Simulation summary

## amorphous InGaZnO4 (cooled at 270 K/ps), Ga atom (bonded to 5 O; 3.94 Å from the defect) at an O vacancy holding two H (charge +2; as one H on metal and a hydroxyl; the missing O was bonded to 3 Zn; nearest metals Zn at 1.8 Å, Zn at 2.2 Å, Zn at 2.5 Å, Zn at 3.2 Å and In at 3.7 Å)
r2SCAN meta-GGA results
remark: not checked against measurements; a learned potential made the glass; without the cell's charged background, about 0.2 eV higher per unit of positive charge; with the core hole its sign may differ
initial-state contribution to the Ga 1s binding energy shift from the average over Ga atoms in the defect-free film: 0.28 eV
defect-induced initial-state shift in the Ga 1s binding energy of the same atom: 0.14 eV